Computed values

## orthorhombic CrO4V [#63], lattice fixed to that of CrPO4
HSEsol results
largest atomic spin magnetic moment: 2.854 μB
experimental value: unstrained CrO4V (CrO4V type, Cmcm): ordered moment = 2.1 μB (for Cr, neutron diffraction)

## YVO3 [Pm-3m]
PET-OMat-S (machine-learned potential) results
remark: not the ground state; without LO-TO splitting
highest-frequency Γ mode without LO–TO splitting: 733 cm⁻¹

## rhombohedral Co2CuNi2 [#160], +0.75% (0001) biaxial strain
DFT-PBE results
density of states within about 0.2 eV of the Fermi energy: 1.038 states/eV per atom
spin polarization around the Fermi energy: -68.18 %
largest atomic spin magnetic moment: 1.651 μB

## Br4CdMg, two-dimensional structure
DFT-PBE results
remark: without LO-TO splitting
highest-frequency Γ mode without LO–TO splitting: 266 cm⁻¹

## hexagonal Cu6GeZn [#187], uniaxial strain ∥ [0001]: +1%
DFT-PBEsol results
strain averaged over the two transverse directions: -0.254 %

## rhombohedral AlGaO3 [#161], +1% (11-20) biaxial strain
MACE-MPA-0 (machine-learned potential) results
atomic volume: 9.4 Å^3/atom

## SnGeSi14 [P-42m]
DFT-PBEsol results
enthalpy of formation: 0.04 eV atom⁻¹

## Ge2Si5 [Cm]
DFT-PBEsol results
a-axis length: 16.95 Å
b-axis length: 3.900 Å
cell length c: 9.527 Å
ρ: 3.248 g/cc
mean NN distance: 2.365 Å
conventional-cell β: 112.0 deg

## hexagonal CrSi [#194], AFM, alternating (11-20) planes
DFT-HSE06 results
magnetization M: 0.00 μB/atom

## CoAuFeGe2 [Pmma]
DFT-PBE results
a-axis length: 5.209 Å
b-axis length: 3.895 Å
cell length c: 7.352 Å

## cubic CaGa2 [#227]
DFT (LDA) results
atomic volume: 19.0 Å^3/atom

## cubic AlAuFeMn [#216], lattice fixed to that of MnFeNiAl
RPBE results
magnetization M: 1.19 μB/atom

## YNi2Si2 [I4/mmm]
DFT-r2SCAN results
density of states within about 0.2 eV of the Fermi energy: 0.572 states/eV per atom

## orthorhombic TiW [#65], -2% (001) biaxial strain
DFT-PBEsol results
atomic volume: 15.4 Å^3/atom

## AlB5As6 [P-6m2]
DFT-HSE06 results
theoretical direct band gap: 0.969 eV

## W2Ru3 [Fmmm], on the lattice of W2Mo3
DFT-PBE results
density of states within about 0.2 eV of the Fermi energy: 1.627 states/eV per atom